| compound | symmetry | case | functional | remark | result |
|---|---|---|---|---|---|
| CuAsO4 | I41md | (110) surface, 9.0 Å film | r²SCAN+D3(BJ) | - | calculated minimum direct energy gap 0.504 eV |
| ordered Ca<sub>3</sub>Ga<sub>0.5</sub>Al<sub>0.5</sub> | I4/mmm, #139 | (100) facet, t<sub>film</sub> = 10.5 Å | HISS | - | calculated band gap 0.00 eV |
| KSnFBr<sub>2</sub> | P2<sub>1</sub>/m, #11 | free-standing 2D crystal, number of layers: 2 | SCAN | - | conduction band minimum below the vacuum level 2.85 eV |
| diamond cubic Sn | - | substitutional Rh atom (RhSn), substituted fraction x = 1/32 | r²SCAN+D3(BJ) | - | substitution energy E<sub>sub</sub> 1.08 eV |
| SrRuSi3 | I4mm | neutral Si-on-Ru antisite, 25-atom cell, from the pure elements | DFT (r2SCAN) | - | E<sub>f</sub> 1.11 eV |
| FeIr<sub>5</sub>In<sub>4</sub> | P4/mmm, #123 | - | MACE-MPA-0 (machine-learned potential) | - | arithmetic mean of the Voigt and Reuss shear moduli 52.20 GPa; modulus of elasticity (Hill average) 143.0 GPa; elastic stiffness c11 268.2 GPa; elastic stiffness c12 106.0 GPa; elastic stiffness c13 173.7 GPa; elastic stiffness c33 199.9 GPa |
| TiNb<sub>2</sub>Mo | Fm-3m, #225 | - | HISS | - | DOS near E<sub>F</sub> (about ±0.2 eV) 1.257 states/eV per atom; mean carrier speed at the Fermi energy 5.023 10⁵ m/s |
| Lu5Si3O | Fmmm | neutral Lu vacancy (17-fold site), 36-atom cell, from the pure elements | r²SCAN+D4 | - | E<sub>f</sub> 2.43 eV |
| Al5Ga3P4As4 | Cm | - | hybrid DFT (HSE06) | - | calculated density 3.588 g/cm³; nearest-neighbor distance averaged over all atoms 2.361 Å; unit cell dimension a 13.65 Å; b 7.879 Å; lattice parameter c 8.023 Å; ∠(a, c) of the conventional cell 124.6 deg |
| Mo3ReS6Se2 | Pmm2 | neutral Se interstitial, 24-atom cell, from the pure elements | rev-vdW-DF2 | doubtful: the cells may differ in a second way, such as a distortion that only some of them made, so their differences needn't come from the stated change | E<sub>f</sub> 2.65 eV |
| 6H-SiC | - | Si-site Cd (CdSi) (site 3 of 3), substituted fraction x = 1/24 | hybrid DFT (HSE06) | - | calculated ε(lowest unoccupied) − ε(highest occupied) 0.000 eV |
| Li<sub>3</sub>LuBr<sub>6</sub> | C2, #5 | neutral missing Lu atom (VLu), cell size N<sub>atoms</sub> = 50 | rev-vdW-DF2 | - | net spin magnetisation per cell 1 Bohr magnetons; largest local spin magnetic moment μ<sub>spin</sub> 0.181 Bohr magnetons |